Formula & Space group & System & Theory & Remark & Result \\
\hline
m-zirconia & - & niobium–magnesium defect pair ($\mathrm{Nb_{Zr}}$–$\mathrm{Mg_{Zr}}$), charge -2, spin 1/2, about C1 symmetry, nucleus: O with 1 Nb at 2.01 Å and 2 Zr at 2.09 to 2.14 Å, 2.01 Å from the atom with the most spin & DD-PBE0 on HSE06 geometries & - & isotropic hyperfine interaction with the oxygen-17 nucleus 3.56 MHz; ¹⁷O anisotropic HFCC A$_{aniso}$ (A∥ = A$_{iso}$ + 2A_aniso) -3.31 MHz; atomic spin population (Voronoi partitioning) 0.027 electrons \\
bixbyite indium oxide & - & zinc–aluminum defect pair ($\mathrm{Zn_{In}}$–$\mathrm{Al_{In}}$), charge 0, spin 1/2, on the In site with 6 O at a mean 2.18 Å and the In site with 6 O at a mean 2.19 Å, about C1 symmetry, nucleus: O with 1 Al at 1.91 Å and 2 In at 2.21 to 2.23 Å, 2.61 Å from the atom with the most spin & PBEsol on HSE06 geometries & a lower, rearranged state exists & isotropic hyperfine interaction with the oxygen-17 nucleus -11.1 MHz; ¹⁷O anisotropic HFCC A$_{aniso}$ (A∥ = A$_{iso}$ + 2A_aniso) -23.3 MHz; eQV_zz/h at the ¹⁷O nucleus -3.00 MHz; atomic spin population (Voronoi partitioning) 0.152 electrons \\
m-hafnium oxide & - & lithium–barium defect pair ($\mathrm{Li_{i}}$–$\mathrm{Ba_{Hf}}$), charge 0, spin 1/2, about C1 symmetry, nucleus: O with 3 Hf at 2.04 to 2.12 Å, 2.63 Å from the atom with the most spin & PBEsol on HSE06 geometries & this charge is never the stable one & isotropic hyperfine interaction with the oxygen-17 nucleus -5.54 MHz; ¹⁷O anisotropic HFCC A$_{aniso}$ (A∥ = A$_{iso}$ + 2A_aniso) -6.14 MHz; eQV_zz/h at the ¹⁷O nucleus -0.50 MHz; atomic spin population (Voronoi partitioning) 0.037 electrons \\
rutile tin dioxide & No. 136 & vanadium substitutional on tin, charge 0, spin 1/2, about D2h symmetry, nucleus: O with 1 V at 1.95 Å and 2 Sn at 2.10 Å, 1.95 Å from the atom with the most spin, mean of 2 alike & DD-PBE0 on HSE06 geometries & - & isotropic hyperfine interaction with the oxygen-17 nucleus 4.25 MHz; ¹⁷O anisotropic HFCC A$_{aniso}$ (A∥ = A$_{iso}$ + 2A_aniso) 0.91 MHz; eQV_zz/h at the ¹⁷O nucleus 5.33 MHz; atomic spin population (Voronoi partitioning) -0.020 electrons \\
α-quartz silica & No. 154 & copper–hafnium defect pair ($\mathrm{Cu_{i}}$–$\mathrm{Hf_{Si}}$), charge 0, spin 1/2, about C1 symmetry, nucleus: O with 1 Si at 1.59 Å and 1 Hf at 1.98 Å, 2.56 Å from the atom with the most spin & PBEsol on HSE06 geometries & this charge is never the stable one & isotropic hyperfine interaction with the oxygen-17 nucleus -41.1 MHz; ¹⁷O anisotropic HFCC A$_{aniso}$ (A∥ = A$_{iso}$ + 2A_aniso) -14.9 MHz; eQV_zz/h at the ¹⁷O nucleus -2.32 MHz; atomic spin population (Voronoi partitioning) 0.108 electrons \\
HfZrO4 & Pc & Sc on Hf's site next to Ta on Hf's site, polar orthorhombic phase, Hf and Zr in alternate (001) planes, charge +1, spin 1/2, about C1 symmetry, nucleus: O with 2 Hf at 2.04 to 2.22 Å and 1 Zr at 2.15 Å, 2.56 Å from the atom with the most spin & HSE & - & isotropic hyperfine interaction with the oxygen-17 nucleus -16.7 MHz; ¹⁷O anisotropic HFCC A$_{aniso}$ (A∥ = A$_{iso}$ + 2A_aniso) -16.8 MHz; eQV_zz/h at the ¹⁷O nucleus 2.10 MHz; asymmetry parameter η 0.84; atomic spin population (Voronoi partitioning) 0.097 electrons; spin-up minus spin-down s occupation in the atom's PAW sphere 0.003 electrons \\
magnesium oxide (MgO) & - & hydrogen–gallium defect pair ($\mathrm{H_{i}}$–$\mathrm{Ga_{Mg}}$), charge -1, spin 1/2, about C3v symmetry, nucleus: O with 5 Mg at 2.01 to 2.11 Å and 1 Ga at 2.28 Å, 2.28 Å from the atom with the most spin, mean of 3 alike & HSE & this charge is never the stable one & isotropic hyperfine interaction with the oxygen-17 nucleus -134 MHz; ¹⁷O anisotropic HFCC A$_{aniso}$ (A∥ = A$_{iso}$ + 2A_aniso) -13.5 MHz; eQV_zz/h at the ¹⁷O nucleus -0.49 MHz; asymmetry parameter η 0.54; atomic spin population (Voronoi partitioning) 0.095 electrons; spin-up minus spin-down s occupation in the atom's PAW sphere 0.015 electrons \\
tetragonal strontium titanate & - & rhenium substitutional on titanium, charge +2, spin 1/2, about C1 symmetry, nucleus: O with 1 Re at 1.95 Å, 1 Ti at 2.02 Å and 2 Sr at 2.72 to 2.74 Å, 1.95 Å from the atom with the most spin & PBEsol on HSE06 geometries & some of the distortion may be the host's own & isotropic hyperfine interaction with the oxygen-17 nucleus 0.64 MHz; ¹⁷O anisotropic HFCC A$_{aniso}$ (A∥ = A$_{iso}$ + 2A_aniso) -8.28 MHz; eQV_zz/h at the ¹⁷O nucleus -2.35 MHz; atomic spin population (Voronoi partitioning) 0.062 electrons \\